Calculated properties

Compound, System, Functional, Remark, Result
"ZrN(100), bare before modification, with each of 2.4 N per nm² replaced by 3 F", "reaction N(surface) + 3/2 F2(g) → 3 F(surface) + 1/2 N2(g), periodic surface cell, 0.84 nm² in area", RPBE//r2SCAN+rVV10, not checked against measurements, mean reaction energy between zero coverage and this coverage -11.03 eV
a Ge dangling bond (backed by three O) near the interface of GeO2 on Ge(001), "3.7 Å into the amorphous GeO2 from interface 2, total charge 0, reaction: Ge• + HF → Ge-F + H", HISS, one path at one site in one model; the path isn't fully converged; not checked against measurements, "ETS − E(DB⁰) − E(HF, gas) 1.50 eV"